{"formula": "Hf2GeSiO8", "sg": "Pm", "xc": "PW91", "hole mass (harmonic mean over directions) [m_e]": 1.789}
{"formula": "ferruccite (NaBF4)", "sg": "Cmcm", "xc": "PBEsol+U", "remark": "doubtful", "hole mass (harmonic mean over directions) [m_e]": 5.958}
{"formula": "NbTaLiNaO6", "sg": "R3", "case": "+1.5% equibiaxial strain in (0001), other strain components zero", "xc": "GGA-PBE", "remark": "doubtful", "hole mass (harmonic mean over directions) [m_e]": 2.771}
{"formula": "NbTaK2O6", "sg": "Fm-3m", "xc": "r2SCAN+rVV10", "remark": "doubtful", "hole mass (harmonic mean over directions) [m_e]": 1.457}
{"formula": "Ba3Zr2O7", "sg": "I4/mmm", "xc": "GGA-PBE", "remark": "doubtful", "hole mass (harmonic mean over directions) [m_e]": 1.425}
{"formula": "Al4GaInN6", "sg": "P3m1", "case": "at 10 gigapascals", "xc": "revPBE+D3(BJ)", "hole mass (harmonic mean over directions) [m_e]": 0.806}
{"formula": "SnZrHfGeO8", "sg": "Pm", "xc": "GLLB-SC", "hole mass (harmonic mean over directions) [m_e]": 2.428}
{"formula": "AlYN2", "sg": "R-3m", "xc": "SCAN", "hole mass (harmonic mean over directions) [m_e]": 0.471}